crystal & space group & case & functional & remark & result \\
\hline
GeS(100) contacted by ScPt(110) & - & - & r2SCAN+rVV10 with HSE06 band edges & this method failed a lab check: a barrier's change between two metals on one substrate & electron barrier 0.780 eV; hole barrier 0.909 eV \\
Ga$_{2}$AsP(100) [zincblende (110)] with a CuTe(001) overlayer, fit 2 & - & - & r2SCAN+rVV10 & - & shortest distance across 3.21 Å; interface dipole -0.417 eV \\
Sr$_{3}$BiN(100) with a Rh(100) overlayer, fit 2 & - & - & r2SCAN+rVV10 & this method failed a lab check: work of separation & work of separation 1.83 J/m² \\
rhombohedral ordered ZnTe$_{0.5}$Se$_{0.5}$ & R3m & - & r2SCAN+rVV10 & - & net magnetic moment 0.00 μB/atom \\
NbAu$_{2}$(10$\bar{1}$0) with a Li(110) overlayer, fit 3 & - & - & r2SCAN+rVV10 & - & work of separation 3.00 J/m²; shortest distance across 2.50 Å; contact potential -2.16 eV \\
AlAs(100) contacted by NdTe(100) & - & - & r2SCAN+rVV10 with HSE06 band edges & this method failed a lab check: a barrier's change between two metals on one substrate; 4f levels left out & electron barrier 0.532 eV; hole barrier 1.45 eV \\
cubic TaN(100) with a PdSi(111) overlayer & - & - & r2SCAN+rVV10 & - & work of separation 2.05 J/m²; shortest distance across 2.57 Å; contact potential 1.77 eV \\
Fm-3m Au(110) on R-3m NaHoS2(10-14), fit 3 & - & - & r2SCAN+rVV10 & - & shortest distance across 2.44 Å; interface dipole 1.51 eV \\
BaAl$_{2}$Te$_{4}$(100) with a TiSi$_{2}$(001) (Cmcm) overlayer & - & - & r2SCAN+rVV10 & - & shortest distance across 2.85 Å; interface dipole 0.372 eV \\
a-CaHfO$_{3}$ in contact with 4H-SiC & - & - & r2SCAN with hybrid band edges & a learned potential made the glass & hole barrier 2.52 eV \\
VPd2 & Immm & (015) surface & r2SCAN & - & surface energy 1.90 J/m2 \\
Au(111) with a Pd$_{3}$Te$_{2}$(110) overlayer & - & - & r2SCAN+rVV10 & - & work of separation 1.76 J/m²; shortest distance across 2.68 Å; contact potential -0.326 eV \\